{"compound": "cubic GaCuPtMg", "space_group": "F-43m", "method": "HSE06 hybrid DFT", "lowest optical phonon at the zone centre (negative if imaginary) [cm⁻¹]": 92.62}
{"compound": "Pt3Ag2Cu", "space_group": "P-3m1", "system": "+2% uniaxial strain along [11-20]", "method": "HSE12s", "volume [Å³ per atom]": 15.4}
{"compound": "rhombohedral GaLiPdBa", "space_group": "R3m", "method": "GGA-PBEsol", "volume [Å³ per atom]": 23.6}
{"compound": "tetragonal CrV4", "space_group": "I4/m", "method": "GGA-PBEsol", "lowest optical phonon at the zone centre (negative if imaginary) [cm⁻¹]": 206.1}
{"compound": "monoclinic Pb2Br2ICl", "space_group": "Pm", "method": "r²SCAN+rVV10", "remark": "doubtful: the cell and its end members may not have kept one structure", "energy of mixing from PbBrI and PbBrCl in the P21/m structure [meV/atom]": 23.01}
{"compound": "hexagonal AlNbMn", "space_group": "P63/mmc", "method": "TM", "volume [Å³ per atom]": 15.0}
{"compound": "rhombohedral Al5In2As6Sb", "space_group": "R3m", "system": "-2.25% biaxial strain in the (0001) plane, other dimensions held", "method": "HSE06 hybrid DFT", "remark": "doubtful: so small a gap may close between the k-points", "computed band gap [eV]": 0.10}
{"compound": "delafossite GaCuO2", "method": "r2SCAN meta-GGA", "energy relative to the P63/mmc structure [meV/atom]": -0.05}
{"compound": "Cu2Ga2STe3", "space_group": "C2", "method": "GGA-PBEsol", "transverse speed of sound in a polycrystal [km/s]": 2.220, "elastic Debye temperature [K]": 254.5}
{"compound": "rhombohedral Ga2Se2Te", "space_group": "R-3m", "method": "rVV10", "remark": "without LO-TO splitting", "highest zone-center phonon frequency [cm⁻¹]": 213}
{"compound": "Na2LiI3Br6", "space_group": "C2/m", "method": "HSE06 hybrid DFT", "volume [Å³ per atom]": 36.0}
{"compound": "tetragonal ZnTiZr", "space_group": "P4/mmm", "method": "GGA-PBEsol", "bulk modulus [GPa]": 108}
{"compound": "rhombohedral ZnRh3Sr2", "space_group": "R-3m", "method": "HSE06 hybrid DFT", "density of states within about 0.2 eV of the Fermi level [states/eV per atom]": 0.332}
{"compound": "CaTi2Ga4", "space_group": "I4/mmm", "method": "r2SCAN meta-GGA", "formation energy [eV per atom]": -0.49}
{"compound": "CrAl2", "space_group": "P6/mmm", "method": "r2SCAN meta-GGA", "formation energy [eV per atom]": 0.11}
{"compound": "BeZnTe2", "space_group": "Cm", "method": "GGA-PBEsol", "mean electronic relative permittivity": 8.263, "long-wavelength refractive index (mean over directions)": 2.874}